Calculated properties

Compound	Space group	Case	Functional	Remark	Result
Zn2SSe(11-20) surface	#156	3.9 Å thick	hybrid DFT (HSE06)	-	calculated smallest direct gap 3.967 eV
FeB-type TiSi(010) surface	-	3.6 Å thick	DFT (PBE)	doubtful: it includes the strain energy of another functional's geometry	surface energy 1.97 J/m2
AlGaAsP(010) surface	#8	5.9 Å thick	r2SCAN+D4	-	electron affinity 4.92 eV
ScGeSbTe4	#160	mercury replacing antimony, substituted fraction x = 1/4	r2SCAN+rVV10	-	lattice constant a 4.147 Å; lattice constant c 42.30 Å; change in volume per atom -0.462 %